orthorhombic BaTiO3, point defect Cu(i) by r²SCAN, against HSE06's band edges => depth of the defect's deepest level from the nearer band edge 1.38 eV
C6H5ON2Cl [No. 14], point defect B(C) by r²SCAN+rVV10, against HSE06's band edges => depth of the defect's deepest level from the nearer band edge 2.32 eV, donor ionization energy 4.63 eV, depth of the impurity acceptor level above the top of the valence band 2.32 eV
Bi2GeS4 [No. 166], point defect Co(i) by r²SCAN+rVV10, against HSE06's band edges => depth of the defect's deepest level from the nearer band edge 0.54 eV
Cu2MgSiSe3S [Cm], As on Se's site by r²SCAN, against HSE06's band edges => depth of the defect's deepest level from the nearer band edge 0.73 eV, depth of the impurity acceptor level above the top of the valence band 0.73 eV
spinel Er2MgSe4, point defect H(i) by r²SCAN+rVV10, against HSE06's band edges (remark: 4f levels left out) => depth of the defect's deepest level from the nearer band edge 0.82 eV, donor ionization energy 0.82 eV, defect acceptor level above the valence band edge 1.37 eV
Si, point defect Al(Si) by r²SCAN, against HSE06's band edges => depth of the defect's deepest level from the nearer band edge 0.14 eV, depth of the impurity acceptor level above the top of the valence band 0.14 eV
ZnIn4P4S [No. 160], point defect Mg(In) by a hydrogen-like model (on r²SCAN+rVV10's band mass) (remark: a hydrogen-like estimate) => depth of the defect's deepest level from the nearer band edge 0.05 eV, depth of the impurity acceptor level above the top of the valence band 0.05 eV
Cu2ZnIn2S5 [No. 8], point defect Ag(In) by r²SCAN, against HSE06's band edges => depth of the defect's deepest level from the nearer band edge 0.22 eV, defect-related photoluminescence (PL) peak energy 0.84 eV, classical carrier capture barrier ΔEb 1.78 eV